Simulation summary

## InSbO3 [No. 160]
vdW-DF-C09 results
atomic volume: 15.9 Å³ per atom

## Y2NBi [No. 129], +2% biaxial strain in the (110) plane
DFT-HSE06 results
lowest ω_opt(Γ) (< 0 if imaginary): 46.92 cm⁻¹